Q: What does PET-MAD-S 1.6 (machine-learned potential) give for orthorhombic Cr₂B (space group Fddd, no. 70) (uniaxial [100] strain of +1.5%)?
A: The energy relative to the unstrained cell is 2.738 meV/atom and the uniaxial stress, positive in tension is 6.259 GPa.

Task: estimate the MACE-MPA-0 (machine-learned potential) result for CrFe5Al4 (space group P4/mmm) (+2.25% uniaxial strain along [001]).
Answer: energy relative to the unstrained cell 2.138 meV/atom and uniaxial stress, positive in tension 2.415 GPa

Q: What does rev-vdW-DF2 give for trigonal Mo₂WS₂Te₄ (space group P3m1, no. 156) (uniaxial [112̄0] strain of -1%)?
A: The energy relative to the unstrained cell is 1.117 meV/atom and the uniaxial stress, positive in tension is -1.456 GPa.

Task: estimate the MACE-MPA-0 (machine-learned potential) result for rhombohedral Ru₂TaZrBa₄O₁₂ (space group R3̄m, no. 166) ((0001) plane strained biaxially by -1%).
Answer: energy relative to the unstrained cell 1.895 meV/atom and mean in-plane stress, positive in tension -2.061 GPa

Task: estimate the PET-OMat-S (machine-learned potential) result for IrCo2Ni8 (space group C2/m) (-1% uniaxial strain along [010]).
Answer: energy relative to the unstrained cell 0.529 meV/atom and uniaxial stress, positive in tension -1.503 GPa

Task: estimate the PET-MAD-S 1.6 (machine-learned potential) result for trigonal AgAuCl₆ (space group P312, no. 149) ((0001) plane strained biaxially by +2.25%).
Answer: energy relative to the unstrained cell 3.546 meV/atom and mean in-plane stress, positive in tension 1.026 GPa

Task: estimate the vdW-DF-cx result for orthorhombic In₂TeSe (space group Fmmm, no. 69) ((010) plane strained biaxially by -2.25%).
Answer: energy relative to the unstrained cell 6.454 meV/atom and mean in-plane stress, positive in tension -1.592 GPa

Q: What does PET-MAD-S 1.6 (machine-learned potential) give for tetragonal AgCaTeF (space group P4/nmm, no. 129) (uniaxial [001] strain of -1%)?
A: The energy relative to the unstrained cell is 0.294 meV/atom and the uniaxial stress, positive in tension is -0.450 GPa.

Q: What does PET-OMat-S (machine-learned potential) give for monoclinic HFeOSe (space group Pm, no. 6) ((010) plane strained biaxially by -3%) (remark: doubtful: it relaxed to a cell whose proportions differ from the given one's by over 8%)?
A: The energy relative to the unstrained cell is 4.198 meV/atom and the mean in-plane stress, positive in tension is -1.546 GPa.

Task: estimate the SevenNet-l3i5 (machine-learned potential) result for InGa6P4Sb3 (space group Cm) (+1.5% uniaxial strain along [010]).
Answer: energy relative to the unstrained cell 1.305 meV/atom and uniaxial stress, positive in tension 1.113 GPa

Q: What does PET-OMAD-S (machine-learned potential) give for Na3Ag3As2 (space group R-3m) (+2.4% uniaxial strain along [1-100])?
A: The energy relative to the unstrained cell is 1.333 meV/atom and the uniaxial stress, positive in tension is 0.775 GPa.

Task: estimate the MACE-MPA-0 (machine-learned potential) result for rhombohedral Cr₂NiScO₆ (space group R3, no. 146) (-3.6% strain along [112̄0], no Poisson relaxation).
Answer: energy relative to the unstrained cell 14.11 meV/atom and uniaxial stress, positive in tension -12.46 GPa

Q: What does PET-OMAD-S+D3(BJ) (machine-learned potential) give for monoclinic ZrHfCu₄Se₆ (space group Pm, no. 6) (uniaxial [010] strain of -0.8%)?
A: The energy relative to the unstrained cell is 0.423 meV/atom and the uniaxial stress, positive in tension is -0.868 GPa.

Task: estimate the MACE-MPA-0 (machine-learned potential) result for monoclinic WMoHf₂O₁₀ (space group Pm, no. 6) ((001) plane strained biaxially by +0.5%).
Answer: energy relative to the unstrained cell 0.654 meV/atom and mean in-plane stress, positive in tension 1.530 GPa

Q: What does MACE-MPA-0+D3(BJ) (machine-learned potential) give for ε-InSe (space group P-6m2) (+1.2% uniaxial strain along [11-20])?
A: The energy relative to the unstrained cell is 0.720 meV/atom and the uniaxial stress, positive in tension is 0.627 GPa.

Task: estimate the DFT (PBEsol) result for hexagonal MnMg₆As₂ (space group P6̄2m, no. 189) (uniaxial [0001] strain of +0.75%).
Answer: energy relative to the unstrained cell 0.225 meV/atom and uniaxial stress, positive in tension 0.376 GPa